DFT results

DLPNO-CCSD(T)/CBS//B3LYP-D4 plus ωB97M-V/SMD solvation gives the oxidation of the Si–H bond in SiHF2-H by HO2⁻ in water (3 further explicit waters, etchant at 1 mol/L, multistep oxidation) (remark: this method missed its lab check) a free energy of the pre-reaction complex with respect to the isolated reactants at 25 °C of 20.4 kJ/mol, a free energy of intermediate 1 (adduct) at 25 °C with respect to the separated reactants of -48.5 kJ/mol, a relative Gibbs energy of the adduct INT2 (25 °C, separated reactants as zero) of 17.2 kJ/mol, a Gibbs energy of the third transition state relative to the separated reactants (Si-O forms and Si-O breaks, 25 °C) of 32.4 kJ/mol, a relative free energy ΔG of the adduct INT3 at 25 °C with the separated reactants as reference of 8.7 kJ/mol and a ΔG(TS4) vs. separated reactants (4 H transfers, 25 °C) of 33.7 kJ/mol. r2SCAN-D4/SMD//B3LYP-D4 gives acetic acid-induced Si–O scission in Si(OSiH3)2(OH)-OSiH3 (a cluster mimicking SiO2) in aqueous medium (3 further explicit waters, etchant at 1 mol/L, associative path) (remark: this method missed its lab check) a free energy of the pre-reaction complex with respect to the isolated reactants at 25 °C of 11.5 kJ/mol, a free energy of intermediate 1 (adduct) at 25 °C with respect to the separated reactants of 69.8 kJ/mol, a relative Gibbs energy of the adduct INT2 (25 °C, separated reactants as zero) of 69.9 kJ/mol, a Gibbs free energy of TS3 (Si-O bond cleavage) relative to the separated reactants at 25 °C of 78.2 kJ/mol and a ΔG of the product complex vs. separated reactants (25 °C) of 52.1 kJ/mol. ωB97M-V/C-PCM//B3LYP-D4 predicts that the aqueous cleavage of the Si-Si bond of Si(OH)2-Si on an edge of a ten-atom cage cut from silicon and capped with H, as on a (100) face (a cluster model of silicon) by HF2⁻ (3 further explicit waters, etchant at 1 mol/L, associative path) (remark: this method missed its lab check) has a free energy of the pre-reaction complex with respect to the isolated reactants at 25 °C of 13.3 kJ/mol, an activation free energy ΔG‡ from the isolated reactants to TS1 at 25 °C (H transfer with formation of the Si-F bond) of 51.2 kJ/mol, a free energy of intermediate 1 (adduct) at 25 °C with respect to the separated reactants of 32.2 kJ/mol, a ΔG(separated reactants → TS2) for Si–Si bond cleavage at 25 °C of 30.4 kJ/mol, a relative free energy of the bond-cleaved second intermediate bearing a new group on its center (25 °C, sum of isolated reactants set to zero) of 17.0 kJ/mol and a ΔG(separated reactants → TS3) at 25 °C with 3 H transfers in TS3 of 29.7 kJ/mol. r2SCAN-D4/SMD//B3LYP-D4 predicts that the neutral hydrolysis of the Si-N bond in the silicon oxynitride cluster model Si(OSiH3)3-NHSiH3 in water (3 further explicit waters, in pure water, associative path) (remark: this method missed its lab check) has a free energy of the pre-reaction complex with respect to the isolated reactants at 25 °C of 24.3 kJ/mol, a first transition-state free energy referenced to the reactants at infinite separation (silicon–oxygen bond formation, 25 °C) of 48.6 kJ/mol, a free energy of intermediate 1 (adduct) at 25 °C with respect to the separated reactants of 43.8 kJ/mol, a relative Gibbs energy of TS2 (hydrogen transfer, 25 °C, separated reactants as zero) of 70.0 kJ/mol, a relative Gibbs energy of the adduct INT2 (25 °C, separated reactants as zero) of 67.2 kJ/mol and a relative free energy ΔG of the adduct INT3 at 25 °C with the separated reactants as reference of 21.9 kJ/mol. ωB97M-V/C-PCM//B3LYP-D4 predicts that the wet-etch step in which aqueous HF2⁻ breaks the Si-O bond of the SiO2 cluster model Si(OSiH3)(OH)2-OSiH3 (3 further explicit waters, etchant at 1 mol/L, associative path) (remark: this method missed its lab check) has a free energy of the pre-reaction complex with respect to the isolated reactants at 25 °C of 12.4 kJ/mol, an activation free energy ΔG‡ from the isolated reactants to TS1 at 25 °C (H transfer with formation of the Si-F bond) of 50.9 kJ/mol, a free energy of intermediate 1 (adduct) at 25 °C with respect to the separated reactants of 35.8 kJ/mol, a relative Gibbs energy of the adduct INT2 (25 °C, separated reactants as zero) of 38.6 kJ/mol, a Gibbs free energy of TS3 (Si-O bond cleavage) relative to the separated reactants at 25 °C of 40.1 kJ/mol and a ΔG of the product complex vs. separated reactants (25 °C) of 17.2 kJ/mol. LC-ωPBE-D3(BJ)/SMD//B3LYP-D4 gives the rupture of the Si–O linkage of SiH3-OH by HF acting together with H3O⁺ in water (3 further explicit waters, etchant at 1 mol/L, its parts already together, associative path) (remark: this method missed its lab check) a free energy of the pre-reaction complex with respect to the isolated reactants at 25 °C of 25.4 kJ/mol, a Gibbs energy change at 25 °C on going from the separated reactants to transition state 1 (Si-F formation accompanied by 3 H transfers) of 45.9 kJ/mol, a free energy of the adduct intermediate relative to the isolated reactants at 25 °C of 9.3 kJ/mol, a ΔG(separated reactants → TS2) for Si–O bond cleavage with transfer of hydrogen at 25 °C of 11.0 kJ/mol and a ΔG of the product complex vs. separated reactants (25 °C) of 5.8 kJ/mol. r2SCAN-D4/SMD//B3LYP-D4 gives aqueous Si-F bond hydrolysis in the halogen-etched Si model cluster SiH2(SiH3)-F (3 further explicit waters, in pure water, associative path) (remark: this method missed its lab check) a free energy of the pre-reaction complex with respect to the isolated reactants at 25 °C of 18.7 kJ/mol, a free energy of intermediate 1 (adduct) at 25 °C with respect to the separated reactants of 18.1 kJ/mol, a relative Gibbs energy of the adduct INT2 (25 °C, separated reactants as zero) of 53.5 kJ/mol and a ΔG of the product complex vs. separated reactants (25 °C) of 22.8 kJ/mol. r2SCAN-D4/SMD//B3LYP-D4 gives the aqueous cleavage of the Si-N bond of Si(NH2)F2-N(SiH3)2 (a cluster model of silicon nitride) by HF with H3O⁺ (3 further explicit waters, etchant at 1 mol/L, its parts already together, associative path) (remark: this method missed its lab check) a free energy of the pre-reaction complex with respect to the isolated reactants at 25 °C of 15.6 kJ/mol, an activation free energy ΔG‡ from the isolated reactants to TS1 at 25 °C (H transfer with formation of the Si-F bond) of 18.8 kJ/mol, a free energy of intermediate 1 (adduct) at 25 °C with respect to the separated reactants of -36.2 kJ/mol, a Gibbs free energy change ΔG on going from the separated reactants to the second TS (Si–O bond formation) at 25 °C of -16.8 kJ/mol, a relative Gibbs energy of the adduct INT2 (25 °C, separated reactants as zero) of -36.1 kJ/mol and a ΔG‡ for H transfer via TS3 measured from the separated reactants at 25 °C of -25.4 kJ/mol.